Computed values

single Fe atom on suspended single-layer 1T-SnS₂ with one V_S in the top face, activated state for permeation through the membrane | r²SCAN+rVV10 | sheet distortion energy (E_dist): 3.90 eV
N-adsorbed Cu(110) (θ = 16.7 N/nm², initially adsorbate-free surface), surface unit cell of 0.72 nm² | r²SCAN+rVV10 (remark: a rebuilt layer, which a real surface needn't reach; the slab may be too thin) | number of broken back bonds per cell: 46
splitting of an adsorbed CCHCHC molecule into 2 CHC adspecies on Ni(111) | optB88-vdW//rev-vdW-DF2 (remark: not checked against measurements) | reaction energy for separately adsorbed reactants and products: 0.34 eV
a-SiO₂ with an OH site density of 4.1 sites/nm², reaction OH* + nPrCOOH → C4H7O2* + H2O (nPrCOOH = butanoic acid), in-plane cell area 1.45 nm², pressure of the gas 10 Pa | transition-state theory on ωB97M-V//r²SCAN+rVV10 (remark: r2SCAN+rVV10 missed its lab check on sticking probabilities; one patch of a glass that a learned potential made; the slab has a lower form) | log10 of the net turnover frequency in s⁻¹ at 150 °C, neglecting competing reactions: -0.6 | log10 of the net turnover frequency in s⁻¹ at 250 °C, neglecting competing reactions: -0.5 | log10 of the net turnover frequency in s⁻¹ at 350 °C, neglecting competing reactions: -0.7 | log10 of the net turnover frequency in s⁻¹ at 450 °C, neglecting competing reactions: -0.8
the gas-phase dissociative ionization e⁻ + ReO2(NMe2) → ReO2⁺ + NMe2 + 2 e⁻ | r²SCAN-D4//ωB97X-D3(BJ) (remark: not checked against measurements; a ground state's spin is unsure) | 0 K thermochemical limit for the reaction: 13.52 eV
Al on W's site in amorphous W2C, mean over sites | PBEsol on r²SCAN geometries (remark: not checked against measurements; a learned potential made the glass; only 1 site gave a value; sites were chosen for an easy hop of the host's atom) | defect-pair binding energy with a neighbouring V_W (positive: attractive, negative: repulsive): -0.76 eV | E_m (hop into adjacent W vacancy): 0.47 eV | vacancy-mechanism activation energy referenced to W self-diffusion, ΔE_m − E_b with E_b positive for attraction: 0.28 eV
reaction MoHCp2* → MoCp2* + H* on Mo(110) | RPBE//rev-vdW-DF2 | E_TS − E_IS, with the adsorbed reactant as initial state: 0.12 eV
beta-silicon nitride in P6₃/m, hexagonal, Zn atom occupying a Si lattice site, most favourable atomic arrangement for each defect charge | DD-r²SCAN (remark: the supercell may bias an open shell's anisotropy; not checked against measurements) | strain derivative of the defect formation energy, dE_f/dε, for biaxial tension in the (001) plane, q = -1, E_F at the VBM: -251 meV/% | lowest slope of formation energy vs. tensile strain among defect orientations, uniaxial stress along [100], charge -1, Fermi level at the valence band maximum: -106 meV/% | upper limit over orientations of the formation energy vs. tensile strain slope, uniaxial stress along [100], charge -1, Fermi energy at the valence band edge: -19 meV/%
orthorhombic La-Sn compound La₃Sn₇ in Cmmm, orthorhombic, at the r2SCAN equilibrium geometry, lattice constants ordered a < c < b | LAK + Boltzmann transport with a constant mean free path (remark: the same calculation in r2SCAN missed its lab check) | ordinary Hall coefficient R_0 at 295 K in a weak field parallel to a (negative for electron-like carriers): 3.05 ×10⁻¹⁰ m³/C | normal Hall coefficient at 295 K (low field along b, negative for n-type conduction): -7.16 ×10⁻¹⁰ m³/C | ordinary Hall coefficient R_0 in the low-field limit (T = 295 K, H ∥ c, negative for electrons): 8.90 ×10⁻¹⁰ m³/C | direction-averaged initial slope dρ_H/dB of the ordinary Hall resistivity at 295 K (negative if electron-like): 1.60 ×10⁻¹⁰ m³/C
bond scission in Co(CO)₃(NO)* giving Co(CO)₃* and NO* on the Si-terminated (111) facet of CoSi₂ bearing 16.1 Si adatoms per nm², 1.12 nm² surface supercell | RPBE//rev-vdW-DF2 (remark: this method puts whole depositions too far uphill) | reaction energy for separately adsorbed reactants and products: 0.53 eV
cubic Al-Li compound Al₃Li in Pm3̄m, cubic, Al on the Li site | PBEsol + dilute-defect thermodynamics (remark: not checked against measurements; defects are too plentiful for the dilute model) | low-T effective defect formation energy, E_f^eff, for the on-stoichiometry crystal: 0.23 eV
clean Ru(0001), N atom (in C5H16NSi2; bonded to H and 2 Si, and to Ru of the surface) of reacted SiMe3(NHSiMe3) (split into C5H16NSi2 (on Ru) and CH3 (on Ru)), adsorption density 0.99 nm⁻² | RPBE ΔSCF on r²SCAN+rVV10 geometries (remark: its lab check passed, but had no case like this; other products may be lower) | N 1s core-electron binding energy (CEBE) from E_F on a scale anchored to one measured line: 397.96 eV
amorphous SiCN:H with a hydrogen content of 39 at.% (simulation cell Si₃₆N₂₂C₂₈H₅₄), reaction Si-H + H2S → Si-SH + H2 of one molecule with one Si-H bond, at one 1.5 Å bond picked as typical, with the attacked Si bonded to 1 H, 1 N and 2 C, and the leaving H to 1 Si, in the product | r²SCAN+rVV10 (remark: the glass is a bond-switching model) | Si···S separation of the attacked centre and the guest molecule's S: 2.18 Å
gaseous CCl2⁺, doublet, cation of: dichloromethylene | ωB97X-D3(BJ) | harmonic vibrational frequency of mode 1 of 3 (ascending order): 346 cm-1 | harmonic vibrational frequency of mode 2 of 3 (ascending order): 772 cm-1 | harmonic vibrational frequency of mode 3 of 3 (ascending order): 1272 cm-1
ReS⁺ formation from gas-phase ReS₂ (e⁻ + ReS₂ → ReS⁺ + S + 2e⁻) | B2GP-PLYP-D3(BJ)//ωB97X-D3(BJ) (remark: not checked against measurements; spin-contaminated) | 0 K thermochemical limit for the reaction: 13.40 eV
bixbyite indium oxide, Si atom occupying an In lattice site paired with a Ge atom occupying an In lattice site, charge state +2, at the In site coordinated by 6 O at 2.13–2.23 Å | DFT-r2SCAN | Bader charge of one O atom 1.3 Å from the defect center: -1.49 e | Bader charge of one O atom 1.5 Å from the defect center: -1.28 e | Bader charge of one O atom 2.3 Å from the defect center: -1.50 e | Bader charge of one O atom 2.5 Å from the defect center: -1.50 e | Bader charge of one O atom 2.6 Å from the defect center: -1.29 e | Bader charge of one O atom 2.7 Å from the defect center: -1.28 e